Mg3Zr2TaZn3Sn3 (P-1) by HSE => calculated energy band gap 0.00 eV
WMoSe2Te2 (P-3m1), Nb substituting for W, 1 in 6 by mBEEF => calculated largest eigenvalue gap in the neighborhood of the Fermi level 0.304 eV, calculated electronic gap between occupied and empty levels 0.000 eV
TaPd2 (Fmmm) by r²SCAN+SOC => calculated energy band gap 0.00 eV
Ir4Cu (I4/m), Ag-on-Ir substitution, 3.12% Ag substitution by GGA-PBEsol => density of states within about 0.4 eV of the Fermi energy 0.923 states/eV per atom
Nb6Mo (C2/m), (100) surface, 15.3 Å film by r²SCAN => density of states within about 0.2 eV of the Fermi energy 1.107 states/eV per atom
Fe4Co3(0001) surface (R-3m), film thickness 11.3 Å by PBEsol+DMFT => largest paramagnetic-state d-shell local moment at long times 2.820 μ_B, highest instantaneous on-site magnetic moment of the d electrons 2.937 μ_B
FeRh2Sn(100) surface (I4/mmm), film thickness 8.2 Å by DFT-LDA (remark: doubtful) => spin polarization P close to the Fermi level -45.30 %
TaAl (I4_1/amd), Ge-on-Al substitution, sublattice concentration 1/18 by r²SCAN => density of states within about 0.4 eV of the Fermi energy 0.532 states/eV per atom
AuGeP2(110) surface (I-42d), film thickness 7.8 Å by r²SCAN+SOC => conduction band minimum below the vacuum level 5.08 eV
ordered In0.5Ga0.5P0.75As0.25 (Fmm2), neutral As interstitial, supercell of 32 atoms by r²SCAN => maximum host-atom displacement 1.148 Å
SrRuSi3 (I4mm), As substituting for Si (4-fold site), 1 in 27 by rMS-RPBEl => density of states within about 0.4 eV of the Fermi energy 0.485 states/eV per atom
Sr3Ti2O6 (I4/mmm), N-on-O substitution (next to 1 Ti), 16.7% N substitution by BLYP => density of states within about 0.4 eV of the Fermi energy 0.361 states/eV per atom
Ni2Cu4Al9 (P-3m1), Zn-on-Cu substitution (next to 8 Al and 3 Ni), sublattice concentration 1/12 by vdW-DF2 => density of states within about 0.4 eV of the Fermi energy 0.284 states/eV per atom
ordered MoS1.5Te0.5 (C2/m), 2D sheet, 3 monolayers by HSE06+D3 => cleavage energy E_cl 0.36 J m⁻²
Ni2Ge (P63/mmc), Cr substituting for Ge, 16.7% Cr by r²SCAN => unit-cell edge length a 3.999 Å, c-axis lattice parameter 4.996 Å, average distance from the impurity site to the 11 nearest atoms 2.533 Å, per-atom volume change ΔV/V_0 0.247 %
Ta5Fe (C2/m) by r²SCAN => density of states within about 0.4 eV of the Fermi energy 0.898 states/eV per atom, spin polarization P close to the Fermi level -1.44 %, VRH shear modulus G 64.81 GPa, aggregate Young's modulus Y (VRH) 174.9 GPa, maximum site-projected spin moment 1.622 μ_B, ν (Hill average) 0.349